Calculated properties

| Crystal | Case | Method | Remark | Reactant-state energy measured from the neutral passivated site and a gas-phase H2 molecule at infinite separation [eV] | Transition state (TS) energy with the non-interacting neutral passivated defect and H2 gas molecule as the reference [eV] | ΔE of the final state (reference: passivated site alone at q = 0 and free H2) [eV] |
|---|---|---|---|---|---|---|
| N_2O≡Si dangling bond near the Si(001)/Si4O5N2 interface | 4.1 Å into the amorphous Si4O5N2 from interface 1, total charge 0, reaction: Si-H + H′2 → Si-H′ + HH′ | HISS | one path at one site in one model; not checked against measurements | 0.10 | 2.15 | -1.01 |
| threefold-coordinated Si with two O and one Si neighbours and an unpaired dangling bond, near the SiO2/Si(001) interface (model 2) | 0.9 Å into the amorphous SiO2 from interface 1, total charge 0, reaction: Si-H + H′2 → Si-H′ + HH′ | HISS | one path at one site in one model; the same calculation in HSE06 missed its lab check | 0.09 | 2.54 | 0.00 |